Simulation summary

beta-silicon nitride in P63/m, defect pair of Si-site C and N-site O (C_Si–O_N), charge -2, spin 1/2, on the N site with 3 Si at a mean 1.74 Å, about C1 symmetry, nucleus: Si with 4 N at 1.71 to 1.74 Å, 2.51 Å from the atom with the most spin / HSE06 (remark: the isotropic part lacks core polarization) / ²⁹Si Fermi contact term: -63.1 MHz / anisotropic part b of the silicon-29 hyperfine interaction (where A∥ = a + 2b): -3.78 MHz
diamond cubic Si in Fd-3m, interstitial Tc, charge 0, spin 1/2, about D2d symmetry, nucleus: Si with 4 Si at 2.36 Å, 5.93 Å from the atom with the most spin, mean of 8 alike / PBEsol on HSE06 geometries (remark: not a gapped ground state in this method; sensitive to the k-mesh; the isotropic part lacks core polarization) / ²⁹Si Fermi contact term: -7.66 MHz / anisotropic part b of the silicon-29 hyperfine interaction (where A∥ = a + 2b): -0.43 MHz
sinoite (disilicon dinitride oxide), defect pair of Si-site Al and a vacant N site (Al_Si–Va_N), charge +1, spin 1/2, about C1 symmetry, nucleus: Si with 1 O at 1.62 Å and 3 N at 1.71 to 1.75 Å, 2.89 Å from the atom with the most spin / PBEsol on HSE06 geometries (remark: this charge is never the stable one; not fully relaxed; the isotropic part lacks core polarization) / ²⁹Si Fermi contact term: -13.3 MHz / anisotropic part b of the silicon-29 hyperfine interaction (where A∥ = a + 2b): -1.28 MHz
4H-silicon carbide in P63mc, defect pair of C-site F and Si-site P (F_C–P_Si), 4H polytype, charge +1, spin 1/2, on the hexagonal site of Si and the quasi-cubic site of C, about C1 symmetry, nucleus: Si with 4 C at 1.88 to 1.91 Å, 3.09 Å from the atom with the most spin / DD-PBE0 on HSE06 geometries (remark: the isotropic part lacks core polarization) / ²⁹Si Fermi contact term: -20.2 MHz / anisotropic part b of the silicon-29 hyperfine interaction (where A∥ = a + 2b): -2.30 MHz
α-quartz SiO2 in P3221, vanadium (V, which isn't a vacancy) on Si's site, charge 0, spin 1/2, about C2 symmetry, nucleus: Si with 4 O at 1.61 to 1.62 Å, 3.18 Å from the atom with the most spin, mean of 2 alike / DD-PBE0 on HSE06 geometries (remark: the isotropic part lacks core polarization) / ²⁹Si Fermi contact term: -1.52 MHz / anisotropic part b of the silicon-29 hyperfine interaction (where A∥ = a + 2b): -0.70 MHz
InGaZnO4 in P2/m, Li on Zn's site next to Si on Ga's site, Ga and Zn ordered in rows, charge +1, spin 1/2, about C1 symmetry, nucleus: Si with 4 O at 1.64 to 1.68 Å, part of the defect, 5.08 Å from the atom with the most spin / r²SCAN on HSE06 geometries (remark: the isotropic part lacks core polarization) / ²⁹Si Fermi contact term: 0.08 MHz / anisotropic part b of the silicon-29 hyperfine interaction (where A∥ = a + 2b): -0.09 MHz
zinc-blende SiGe in F-43m, B on Si's site next to a vacancy of Si, an ordered alloy, charge 0, spin 1/2, about Cs symmetry, nucleus: Si with 4 Ge at 2.40 to 2.41 Å, 6.11 Å from the atom with the most spin, mean of 2 alike / PBEsol on HSE06 geometries (remark: the isotropic part lacks core polarization) / ²⁹Si Fermi contact term: -12.1 MHz / anisotropic part b of the silicon-29 hyperfine interaction (where A∥ = a + 2b): -2.16 MHz